First-principles data

r2SCAN predicts that tetragonal MnCo7 [I4/mmm] has a B0 of 190 GPa. phonons alone in r2SCAN, at 300 K gives ZrAl4C4 [P-3m1] an electron λ_mfp (300 K, r2SCAN, any SOC correction applied) of 6.7 nm and a phonon-limited electrical resistivity at 300 K of 95.58 micro-ohm cm. r2SCAN gives tetragonal Pr2MgNi2 [P4/mbm] an rms group velocity of electrons at the Fermi energy of 3.65 10⁵ m/s. r2SCAN predicts that cubic IrSi [P213] has a volumetric mass density of 13.81 g/cm^3, a decomposition energy ΔEd (compound minus competing phases) of 131 meV atom⁻¹, a crystal binding energy relative to isolated atoms of 6.50 eV per atom and an electronic density of states at the Fermi level N(EF) of 0.07 per eV per atom. When IrSi (Pnma) is measured, the density is 13.1 g/cm³. r2SCAN gives orthorhombic TiNb3C4 [Cmmm] a formation enthalpy of -0.74 eV per atom. r2SCAN+D4 predicts that orthorhombic SiS [Cmc21] has a total magnetic moment per atom of 0.00 μ_B/atom. HSE06 gives cubic La3Cu3Sb4 [I-43d] a total magnetic moment per atom of 0.00 μ_B/atom. r2SCAN gives the (010) monoclinic Hf3TiSn4O12 surface [Pm] a surface energy of 1.10 J/m^2.